Computed values

Compound & Space group & System & Method & Substitution energy [eV] \\
\hline
Al5In2As6Sb & Cm & Pb(Al) (site 1 of 5), 1 in 10 & r2SCAN & 1.84 \\
Al8Ir2Ti & Immm & Ru(Ir), 1 in 6 & HSE06 & 0.87 \\